First-principles data

compound	space group	case	theory	remark	result
La$_{5}$Ni$_{2}$Sb	Fmmm	Sn-on-Sb substitution, 1 in 4	DFT (r2SCAN)	-	substitution energy E$_{sub}$ 0.8 eV
CdHgS$_{2}$(11$\bar{2}$0)	R3m	8.3 Å film	SCAN	doubtful: it includes the strain energy of another functional's geometry	surface formation energy 0.3 J/m^2
BaSrCa2Sb2O	I4mm	(100) surface, 9.6 Å film	HISS	-	computed E$_{gap}$ 0.7 eV
NaAg$_{2}$TlSe$_{2}$	P$\bar{3}$m1	-	DFT (r2SCAN)	-	a-axis length 4.512 angstrom; c 8.315 angstrom
Ca3VN3	Cmcm	Pb substituting for V, 1 in 4	WC	doubtful: it includes the strain energy of another functional's geometry	substitution energy E$_{sub}$ 4.3 eV
HfTaV2Ge2	P4mm	neutral Hf vacancy, 24-atom cell, from the pure elements	DFT (r2SCAN)	-	defect formation energy 3.7 eV
NaTl$_{2}$CrCl$_{6}$	P$\bar{3}$m1	-	DFT (r2SCAN)	-	atomic volume 28 Å3/atom
CsNaTlBi	R3m	Sn substituting for Bi, 1 in 8	hybrid DFT (HSE06)	-	substitution energy E$_{sub}$ 1.1 eV
Li$_{4}$SrBi$_{2}$(10$\bar{1}$0)	R$\bar{3}$m	4.1 Å film	DFT-PBEsol	-	mean nearest-neighbour distance 2.746 angstrom; z$_{max}$ − z$_{min}$ of the slab's atomic positions 4.334 angstrom; minimum interatomic distance 2.536 angstrom
Mg$_{2}$CoIrSn$_{2}$	P$\bar{4}$m2	-	MACE-MPA-0 (machine-learned potential)	-	atomic volume 19 Å3/atom
Li$_{2}$ZnSi(0001)	P6$_{3}$/mmc	12.2 Å film	DFT-PBEsol	-	average DOS within approximately ±0.2 eV of the Fermi level 0.089 states/eV per atom
ScPtAu	I4mm	Ti-on-Sc substitution, 20% Ti	DFT (r2SCAN)	-	a-axis length 3.453 angstrom; c 8.742 angstrom; ⟨d$_{NN}$⟩ (dopant site, 10-fold coordination) 2.798 angstrom; per-atom volume change ΔV/V$_{0}$ -1.729 %